Calculated properties

single adsorbed Mo atom on Mo(110) surface-alloyed with Zn to 25% of the top layer by r2SCAN+rVV10 (remark: the added element's arrangement is assumed) -> closest Mo separation at the energetically most favourable adsorption site 2.37 angstrom, adatom z coordinate at its ground-state site, with the clean surface's topmost atom at z = 0 1.58 angstrom, net atomic charge from Bader analysis at the most stable site -0.09 e, adatom local spin magnetic moment, magnitude, by Hirshfeld analysis at the energetically most favorable site 0.00 μ_B